Na-Rh-Au-Sn compound Na3RhAu2Sn3 [P-62m, hexagonal], (10-10) face; r2SCAN meta-GGA; WF 3.09 eV
cobalt nickel boride (CoNi2B3) [Cmcm, orthorhombic], (190) face; r2SCAN meta-GGA; WF 5.21 eV
ThSi2 [P6/mmm], (10-10) surface; r²SCAN+rVV10; WF 4.46 eV
Ba3Zr8N12 [P-3m1], (0001) surface; r2SCAN meta-GGA; WF 2.48 eV
barium gold germanide (Ba2Au2Ge) [Immm, orthorhombic], (121) face; r2SCAN meta-GGA; WF 1.94 eV
C15 W2Hf, (111) face; r2SCAN meta-GGA; WF 3.08 eV
Zr2LaCN2 [P-3m1, trigonal], (01-12) face; r2SCAN meta-GGA; WF 2.24 eV
lithium titanium nitride (Li11Ti24N36) [Cmmm, orthorhombic], (201) face; r2SCAN meta-GGA; WF 4.84 eV
Zr-Os compound ZrOs2 [P6_3/mmc, hexagonal], (10-12) face; r2SCAN meta-GGA; WF 4.09 eV
tantalum rhenium carbide (Ta3Re2C) [P4_132, cubic], (211) face; r2SCAN meta-GGA; WF 4.16 eV
copper arsenide (Cu11As) [P4/mmm, tetragonal], (113) face; r2SCAN meta-GGA; WF 4.80 eV
potassium platinum silicide (KPt4Si4) [I422, tetragonal], (001) face; r2SCAN meta-GGA; WF 3.14 eV
Zr-Ni-Sn compound Zr6Ni7Sn6 [C222, orthorhombic], (011) face; r2SCAN meta-GGA; WF 4.10 eV
Fe-Os compound FeOs [Pm-3m, cubic], (110) face; r2SCAN meta-GGA; WF 4.90 eV
MnB13C [Ima2, orthorhombic], (110) face; r2SCAN meta-GGA; WF 4.89 eV
Ca2Th3Ge3C [P63/mcm], (10-10) surface; r2SCAN meta-GGA; WF 4.15 eV